## Pd4Zr3Sb2As2 (space group I-42m)
PBEsol+DMFT results
computed band gap Eg: 0.38 eV

## C20H8S2 (space group P2_1/c), pressure: 3 GPa
DD-r2SCANH results
computed band gap Eg: 2.96 eV

## PdTe5 (palladium telluride) (space group C2/m), (001) plane strained biaxially by -2%
DFT (PBEsol) results
remark: doubtful: it relaxed to a cell whose proportions differ from the given one's by over 8%
computed band gap Eg: 0.00 eV

## GeI3 (space group R-3)
evGW0@r2SCAN results
computed band gap Eg: 4.18 eV